Computed values

With r2SCAN, we obtain for Nb₂IrB₂ in #71 an orbital-resolved DOS at E_F for Nb 4d (eV⁻¹ per Nb atom) of 0.72, an orbital-resolved DOS at E_F for Ir 5d (eV⁻¹ per Ir atom) of 0.70 and an orbital-resolved DOS at E_F for B 2p (eV⁻¹ per B atom) of 0.11.

With r2SCAN, we obtain for Pd₅Sn₇ in #5 an electronic density of states at the Fermi level N(E_F) of 0.33 per eV per atom.